Calculations on rhombohedral nickel(II) carbonate [R-3c] with PBEsol (remark: not the ground state) yield a density of 4.508 g/cm^3, an average distance from each atom to its closest neighbor of 1.444 Å, a lattice parameter along the a axis of 4.577 Å, a c lattice constant of 14.46 Å and an average distance between Ni and its 6 nearest neighbours of 2.047 Å. In experiments on NiCO3 (R-3c), the density is 4.39 g/cm³ (anhydrous) and a = 4.598, c = 14.723 Å (calcite type, 299 K, X-ray diffraction).

Calculations on a (11-20)-oriented surface of rhombohedral ordered Ga0.5Al1.5O3 [R-3] (7.3 Å thick) with PET-OMAD-S (machine-learned potential) yield a surface energy of 1.67 J m⁻².

With r²SCAN, we obtain for a (100)-oriented surface of orthorhombic ordered Si1.5Ge0.5C [Imm2] (6.5 Å thick) a VBM depth below vacuum of 5.28 eV.

With LDA, we obtain for tetragonal ordered Sc0.6In0.2Al0.2N [I4mm] (remark: without LO-TO splitting) a highest Γ-point phonon frequency of 786 1/cm.